Simulation summary

Ba2SbTaO6 (space group R-3), at 6 GPa / DFT (r2SCAN) (remark: without LO-TO splitting) / top zone-centre optical mode: 798 1/cm
ZnCdSi2As4 (space group I-4) / DFT (r2SCAN) / average electron effective mass: 0.10 m_e
NaCdI3 (space group R-3) / DD-PBE0 / computed electronic band gap: 3.9 eV
ordered MoS0.5Se1.5 (space group Cm) / PET-OMat-S (machine-learned potential) (remark: doubtful: it includes the strain energy of another functional's geometry) / enthalpy of formation: -0.6 eV per atom
C2HCl5 (space group Pnma) / LC-ωPBE / computed minimum direct band gap: 12.41 eV
PdSn3P4 (space group Pc) / BEEF-vdW / near-Fermi-level density of states (DOS, window half-width ≈ 0.4 eV): 0.276 states/eV per atom
MgZnSSe (space group Pm), -0.8% biaxial strain in the (001) plane / DD-r2SCANH / computed electronic band gap: 3.7 eV
ordered Sb2S1.5Te1.5 (space group Cm) / r2SCAN+rVV10 / hole eff. mass (directional harmonic avg.): 0.353 m_e